compound & symmetry & case & method & ΔEf [eV] \\
\hline
Al4P3As & #121 & neutral P-on-As antisite, under -0.5% of biaxial strain in the (001) plane, 40-atom cell, from the pure elements & DFT-LDA & -0.28 \\